DFT results

B3LYP gives ordered Na0.25Li0.75N3 (space group C2/m, no. 12) (remark: doubtful: it includes the strain energy of another functional's geometry) an energy relative to the composition-weighted average of LiN3 and NaN3 in their C2/m forms of 11.05 meV per atom.